Computed values

1. Ag4Tl5LiS10 (#82), temperature: 300: scattering in proportion to the density of states in r2SCAN with spin-orbit coupling thermopower of the undoped material at 300 K with DOS-proportional scattering -162 μV K⁻¹